Calculations on the C_{O}–C_{O} complex in baddeleyite-type hafnium oxide (charge state -2, at two O sites coordinated by 4 Hf at 2.14–2.25 Å and 3 Hf at 2.04–2.14 Å, respectively) with DFT-r2SCAN (remark: such values missed their lab check) yield an initial-state O 1s binding-energy shift from the perfect crystal (one atom 3.4 Å from the defect's centre, the higher in value of 2 sorts there) of -0.27 eV, an initial-state O 1s binding-energy shift from the perfect crystal (one atom 3.6 Å from the defect's centre) of -0.38 eV, an initial-state O 1s binding-energy shift from the perfect crystal (one atom 4.5 Å from the defect's centre) of -0.57 eV, an initial-state O 1s binding-energy shift from the perfect crystal (one atom 5.2 Å from the defect's centre) of -0.73 eV and an initial-state O 1s binding-energy shift from the perfect crystal (one atom 5.3 Å from the defect's centre) of -0.65 eV.
Calculations on S on O's site next to interstitial F in alpha-quartz SiO2 (P3221) (charge +1) with DFT-r2SCAN (remark: such values missed their lab check) yield an initial-state O 1s binding-energy shift from the perfect crystal (one atom 2.6 Å from the defect's centre) of 1.45 eV, an initial-state O 1s binding-energy shift from the perfect crystal (one atom 2.7 Å from the defect's centre, the 3rd highest in value of 3 sorts there) of 0.64 eV, an initial-state O 1s binding-energy shift from the perfect crystal (one atom 2.7 Å from the defect's centre, the 2nd highest in value of 3 sorts there) of 0.93 eV, an initial-state O 1s binding-energy shift from the perfect crystal (one atom 2.7 Å from the defect's centre, the highest in value of 3 sorts there) of 1.40 eV, an initial-state O 1s binding-energy shift from the perfect crystal (one atom 3.1 Å from the defect's centre, the lower in value of 2 sorts there) of 0.63 eV and an initial-state O 1s binding-energy shift from the perfect crystal (one atom 3.1 Å from the defect's centre, the higher in value of 2 sorts there) of 1.45 eV.
Calculations on Ga on In's site next to a vacancy of In in bixbyite In2O3 (Ia-3) (charge -3, on the In site with 6 O at 2.18 Å and the In site with 6 O at 2.13 to 2.23 Å) with DFT-r2SCAN (remark: such values missed their lab check) yield an initial-state O 1s binding-energy shift from the perfect crystal (one atom 3.3 Å from the defect's centre) of -1.78 eV, an initial-state O 1s binding-energy shift from the perfect crystal (one atom 3.7 Å from the defect's centre) of -0.80 eV, an initial-state O 1s binding-energy shift from the perfect crystal (one atom 3.8 Å from the defect's centre) of -0.81 eV and an initial-state O 1s binding-energy shift from the perfect crystal (one atom 4.3 Å from the defect's centre) of -1.82 eV.
With DFT-r2SCAN, we obtain for the C_{Al}–O_{i} complex in α-alumina (R-3c) (q = -3) (remark: such values missed their lab check) an initial-state O 1s binding-energy shift from the perfect crystal (one atom 1.1 Å from the defect's centre) of -0.71 eV, an initial-state O 1s binding-energy shift from the perfect crystal (one atom 1.5 Å from the defect's centre) of -0.32 eV, an initial-state O 1s binding-energy shift from the perfect crystal (one atom 2.2 Å from the defect's centre) of -2.76 eV, an initial-state O 1s binding-energy shift from the perfect crystal (one atom 2.5 Å from the defect's centre, the lower in value of 2 sorts there) of -2.38 eV, an initial-state O 1s binding-energy shift from the perfect crystal (one atom 2.5 Å from the defect's centre, the higher in value of 2 sorts there) of -2.28 eV and an initial-state O 1s binding-energy shift from the perfect crystal (one atom 2.7 Å from the defect's centre) of -1.38 eV.
With DFT-r2SCAN, we obtain for a vacancy of O in HfZrO4 (Pc) (polar orthorhombic phase, Hf and Zr in alternate (001) planes, charge -2, on the O site with 2 Hf at 2.13 to 2.25 Å and 2 Zr at 2.13 to 2.26 Å) (remark: such values missed their lab check) an initial-state O 1s binding-energy shift from the perfect crystal (one atom 3.9 Å from the defect's centre) of -0.43 eV and an initial-state O 1s binding-energy shift from the perfect crystal (one atom 4.2 Å from the defect's centre) of -0.55 eV.
Calculations on Nb on Ga's site in β-Ga2O3 (C2/m) (charge +2, on the Ga site with 6 O at 1.94 to 2.07 Å) with DFT-r2SCAN (remark: such values missed their lab check) yield an initial-state O 1s binding-energy shift from the perfect crystal (mean over 2 atoms 1.9 Å from the defect's centre) of 1.83 eV, an initial-state O 1s binding-energy shift from the perfect crystal (one atom 2.0 Å from the defect's centre, the lower in value of 2 sorts there) of 1.07 eV, an initial-state O 1s binding-energy shift from the perfect crystal (one atom 2.0 Å from the defect's centre, the higher in value of 2 sorts there) of 1.60 eV, an initial-state O 1s binding-energy shift from the perfect crystal (mean over 2 atoms 2.1 Å from the defect's centre) of 1.03 eV and an initial-state O 1s binding-energy shift from the perfect crystal (one atom 3.3 Å from the defect's centre) of 0.85 eV.